We ran revPBE on VNi3N (space group Pm-3m) and found that its total magnetic moment per atom is 0.55 μ_B/atom. When Sr2TiVO6 (space group P4/mmm) is calculated with MACE-MPA-0 (machine-learned potential), the V/N is 12.2 Å3/atom. We ran DFT-PBEsol on La5N4Sb (space group C2/m) (-1.5% (010) biaxial strain) and found that its V/N is 21.6 Å3/atom. When MoAs2 (molybdenum diarsenide) (space group C2/m) (starting from the C2 structure) is calculated with WC, the DOS within ~0.2 eV of EF is 0.347 states/eV per atom. When a sheet of MoReS4 (+1% uniaxial strain in its plane, at right angles to a shortest lattice vector) is calculated with PBE+SOC, the electron work function is 4.55 eV. When BaNi2GeAs (space group C2/m) (C2/m site ordering, fraction of unlike pairs = 44%) is calculated with PET-OMat-S (machine-learned potential), the V/N is 20.6 Å3/atom. We ran vdW-DF-cx on GeIn3SbS7 (space group P3m1) (remark: doubtful: it includes the strain energy of another functional's geometry) and found that its formation energy is -0.61 eV atom⁻¹. When Mo3Mn20C6 (space group Fm-3m) is calculated with DFT-PBE, the V/N is 10.0 Å3/atom. We ran DFT-PBE on GaAlBN3 (space group P3m1) and found that its hole effective mass (harmonic mean over directions) is 0.675 mₑ. We ran DFT-PBEsol on ZnIn2S4 (zinc indium sulfide) (space group I-4) and found that its static relative permittivity is 9.9. When RuCoSi4 (space group P4/mmm) is calculated with PET-OMat-S (machine-learned potential), the V/N is 14.1 Å3/atom. We ran DFT-PBE on RuPtS4 (space group Cmmm) and found that its V/N is 18.5 Å3/atom. When Sn2S3Se (space group P3m1) (+1% biaxial strain in the (0001) plane) is calculated with PBE+D3(BJ), the strain perpendicular to the (0001) plane is -0.862 %. We ran DFT-PBE on WSbI (space group P-6m2) (remark: doubtful: it includes the strain energy of another functional's geometry) and found that its formation energy is 0.58 eV atom⁻¹. When ZnNiC2O6 (space group R-3) is calculated with DFT-PBE, the V/N is 9.5 Å3/atom. When TiGe3O8 (space group C2/m) is calculated with DFT-PBEsol, the formation energy is -2.11 eV atom⁻¹. When GdGa2AlO6 (space group Cm) (on the lattice of InGa2AlO6) is calculated with DFT-PBE, the electron band mass is 0.32 mₑ. When Ga5Al2PAs6 (space group R3m) is calculated with RPBE, the computed band gap is 1.17 eV. We ran DFT-PBEsol on Sc2AlInN4 (space group Fmmm) (remark: doubtful) and found that its hole effective mass (harmonic mean over directions) is 0.690 mₑ. We ran GFN1-xTB (tight binding) on InGa2P3 (space group I-4m2) (+2.25% biaxial strain in the (110) plane, other dimensions held) and found that its total energy per atom referenced to zero strain is 11.46 meV atom⁻¹ and its direction-averaged in-plane stress σip (positive for tension) is 3.284 GPa. We ran DFT-PBE on zinc-blende aluminum arsenide (space group F-43m) (+1.5% (001) biaxial strain) and found that its computed band gap is 1.35 eV. When unstrained AlAs (F-43m) is measured, the band gap is 2.16 eV (approximate). When FeCoNi2B2 (space group Fmm2) (shear strain of +1.5% between the [100] and [010] directions) is calculated with DFT-PBE, the computed band gap is 0.00 eV. We ran DFT (LDA) on Ga4NAs3 (space group R3m) and found that its DOS within ~0.2 eV of EF is 0.087 states/eV per atom. When HgFI (space group P-4m2) is calculated with PBE+D3(BJ), the V/N is 26.7 Å3/atom.